[PBEsol] cubic titanium nitride (TiN) (space group #225), atomic oxygen adsorbed on the (100) surface, unreconstructed vicinal (501), [010] step edges, 10.5 Å wide terraces, linear coverage of one O per 8.4 Å of step, step site with 1 foot Ti and 1 edge Ti neighbours (remark: not checked against measurements): energy relative to its best terrace site = -1.48 eV
[r2SCAN+rVV10 on rescaled PBEsol geometries] cubic Al (space group #225), atomic chlorine adsorbed on the (111) surface, vicinal (332) face without reconstruction, 13.1 Å terraces separated by close-packed B ledges (triangular microfacets), one chlorine atom per 8.5 Å of ledge, Cl sitting at the centre of the terrace and bonding to 2 of its Al atoms (remark: not checked against measurements): energy relative to its best terrace site = 0.15 eV
[PBEsol] hexagonal Ru (space group #194), atomic silicon adsorbed on the (0001) surface, unreconstructed, stepped (011̄9) surface, average terrace width 10.5 Å, A and B steps alternating, at the close-packed B step (triangular microfacet), Si adsorbed at the step at one per 8.1 Å of step, bonded to 1 step-foot Ru, 2 terrace Ru and 2 upper-edge Ru (remark: not checked against measurements): energy relative to its best terrace site = -0.83 eV